formula & symmetry & system & theory & remark & result \\
\hline
elemental silicon & Fd-3m, #227 & Si-site Sn at a full 60° dislocation, Burgers vector 1/2⟨110⟩, line along ⟨110⟩, glide plane (111), core structure: glide set, with a 5/7 ring and its core atoms paired along the line, one defect per 15.4 Å of line & DFT (r2SCAN) & - & shortest interatomic distance from Sn in the bulk crystal (charge state 0) 2.53 angstrom; Löwdin charge of Sn in the bulk, charge state 0 0.17 e; ΔV_rel (bulk, q = 0) 11.8 Å^3 \\
Al & Fm-3m & Sn on Al's site at the top of the slip by 1/6[11-2] on (111) & DFT (r2SCAN) & - & shortest interatomic distance from Sn at the site adjacent to the fault plane (closest site) 2.873 angstrom; nearest-neighbor distance of Sn far from the fault 2.899 angstrom; relaxation volume Ω_rel in the bulk-like region distant from the fault 10.8 Å^3 \\
carbon & Fd-3m, #227 & C-site Sn at a full 60° dislocation, Burgers vector 1/2⟨110⟩, line along ⟨110⟩, glide plane (111), core structure: glide set, with a 5/7 ring and its core atoms paired along the line, one defect per 10.1 Å of line & DFT (r2SCAN) & - & nearest-neighbor distance of Sn at the dislocation core, charge state 0 1.95 angstrom; Löwdin charge on Sn at the dislocation core in charge state 0 1.26 e; distance of the lowest-energy site from the dislocation core centre, charge state 0 1.6 angstrom; excess Voronoi volume of its most stable site in the clean dislocation core, for charge state 0 23.7 % \\
an extra Sn atom in fluorosilicate glass (SiOF) with 7% F & - & charge +1, mean over cells' lowest sites & DFT (r2SCAN) & this method missed its lab check; the glass is a bond-switching model & shortest interatomic distance from Sn 2.48 angstrom \\
gallium mononitride & P6₃mc, #186 & tin on the gallium sublattice at a threading mixed dislocation with b = 1/3⟨11-23⟩, b = 1/3⟨11-23⟩, line direction [0001], slip plane (1-100), lowest-energy core found, one defect every 10.4 Å along the line & DFT (r2SCAN) & - & nearest-neighbor distance of Sn at the dislocation core, charge state +1 2.06 angstrom; Löwdin charge on Sn at the dislocation core in charge state +1 1.48 e; distance of the lowest-energy site from the dislocation core centre, charge state +1 2.2 angstrom; excess Voronoi volume of its most stable site in the clean dislocation core, for charge state +1 -5.2 % \\
germanium & Fd-3m, #227 & Ge-site Sn at a perfect (undissociated) screw dislocation, Burgers vector 1/2⟨110⟩, line along ⟨110⟩, core structure: glide set, reconstructed with a double period, one defect per 16.1 Å of line & DFT (r2SCAN) & - & shortest interatomic distance from Sn in the bulk crystal (charge state 0) 2.59 angstrom; Löwdin charge of Sn in the bulk, charge state 0 0.26 e; ΔV_rel (bulk, q = 0) 11.0 Å^3 \\
SiC & P63mc & Sn on Si's site at the Si core of the basal 30° Shockley partial, 4H polytype, Burgers vector 1/3⟨1-100⟩, line along ⟨11-20⟩, glide plane (0001), core structure: glide set, with its core atoms paired along the line, one defect per 12.3 Å of line & DFT (r2SCAN) & - & nearest-neighbor distance of Sn at the dislocation core, charge state 0 2.11 angstrom; Löwdin charge on Sn at the dislocation core in charge state 0 1.13 e; distance of the lowest-energy site from the dislocation core centre, charge state 0 2.7 angstrom; excess Voronoi volume of its most stable site in the clean dislocation core, for charge state 0 4.3 % \\
an extra Sn atom in amorphous Al2O3 & - & charge +4, mean over cells' lowest sites & DFT (r2SCAN) & this method missed its lab check; a learned potential made the glass & shortest interatomic distance from Sn 1.97 angstrom \\